DFT results

Formula, Space group, System, Functional, Remark, Mean electron effective mass [electron masses], measured
Pb4SSe2Te, Cm, -, GLLB-SC, doubtful, 0.16, -
InAuCl₄, "C2/m, No. 12", -, PBE+D3, -, 0.49, -
ScSnSbS4, -, sheet, r2SCAN meta-GGA, "doubtful: differences from other cells or methods may come from unequal k-meshes, smearings or other settings", 0.90, -
ReO3-type WO₃, -, "ε_biax = +1% in the (001) plane, all other strains zero", DFT (PBEsol), doubtful, 0.23, "unstrained WO3 (P21/c): electron mass 0.9 m_e (298 K, approximate value)"